Calculated properties

We ran PET-OMat-S (machine-learned potential) on the (0 0 1) facet of Cr2As [P4/nmm, no. 129] (t_film = 12.4 Å) and found that its surface energy γ is 1.01 J/m².